DFT results

- YBi2O4Cl (P4/mmm), uniaxial strain ε = +0.75% along [001]: PBE average electron effective mass 0.28 m_e
- ordered Sn0.25Ge0.25Si0.5O2 (Pm), uniaxial strain ε = +1.6% along [001]: PBEsol average electron effective mass 0.32 m_e
- HfSiC2 (P6_3mc), under biaxial strain of +1.6% in the (0001) plane, other dimensions fixed: PBEsol average electron effective mass 0.33 m_e
- LiTaO3 (R-3c), at 4 GPa: r2SCAN (remark: doubtful) average electron effective mass 0.66 m_e
- ordered MoS1.75Se0.25 (P3m1), pressurized to 4 GPa: GFN1-xTB (tight binding) (remark: doubtful: it relaxed to a cell whose proportions differ from the given one's by over 8%) average electron effective mass 0.85 m_e
- FeAsS (P2_1/c), under biaxial strain of -3% in the (100) plane: r2SCAN (remark: doubtful) average electron effective mass 2.19 m_e
- SrCaTi2O6 (I-42m), +1.5% shear strain between [100] and [001]: r2SCAN+D3(BJ) average electron effective mass 0.82 m_e
- ordered Ge0.125Si0.875 (P-4m2): LDA (remark: doubtful) average electron effective mass 0.36 m_e
- BaSrZr2O6 (P4/mmm), +1.6% uniaxial strain along [100]: PBE (remark: doubtful: the result may have an error that comes from the set-up or the analysis) average electron effective mass 0.50 m_e
- ScInN2 (R-3m): r2SCAN average electron effective mass 0.74 m_e
- B6Sb (R-3m): r2SCAN average electron effective mass 0.21 m_e
- ordered Zr0.5Hf0.5O2 (P-4m2): LDA average electron effective mass 0.83 m_e